Calculated properties

Crystal & Symmetry & Case & Method & Remark & Result \\
\hline
Hg2SSe & P3m1 & -1% biaxial strain in the (0001) plane & PBE & - & strain normal to the (0001) plane 0.813 % \\
tin(IV) nitride (Sn$_3$N$_4$) & P31c & - & r2SCAN & - & formation energy 0.21 eV/atom \\
Ta$_2$VSi$_6$ & C222 & - & SevenNet-l3i5 (machine-learned potential) & - & volume 14.1 Å³/atom \\
HfW3Mo2N6 & P-3m1 & +2% biaxial strain in the (0001) plane, other dimensions held & MACE-MPA-0 (machine-learned potential) & - & energy relative to the unstrained cell 20.17 meV/atom; mean in-plane stress, positive in tension 14.46 GPa \\
Pb$_3$Zn$_2$S$_3$Se$_2$ & R3m & - & revTPSS & - & mean electron effective mass 0.55 m_e \\
Na$_4$Fe$_3$ZnAs$_4$ & Pmm2 & - & PBE & - & density of states within about 0.4 eV of the Fermi level 0.623 states/eV per atom; spin polarisation near the Fermi level -30.33 %; largest spin moment on one atom 2.562 μB \\
CaMgAsI & Pmm2 & - & PET-OMat-S+D3(BJ) (machine-learned potential) & without LO-TO splitting & highest zone-center phonon frequency 341 cm-1 \\
ordered PbS$_{0.25}$Se$_{0.75}$ & P4/mmm & -4.5% [001] uniaxial strain & PBEsol & without LO-TO splitting & highest zone-center phonon frequency 223 cm-1 \\